Formula; Symmetry; Functional; Result
PbRuLaSi; P21/m, #11; MACE-MPA-0 (machine-learned potential); "GH 35.47 GPa; Hill-averaged Young's modulus 92.79 GPa; Poisson's ratio νH in the Hill approximation 0.308; polycrystalline longitudinal sound velocity 3.837 km s⁻¹; transverse sound velocity vt of the polycrystalline aggregate 2.022 km s⁻¹; Debye temperature ΘD from the average sound velocity 237.6 K"
Mn2Ga2Si; P-3m1; DFT (PBEsol); B0 135 GPa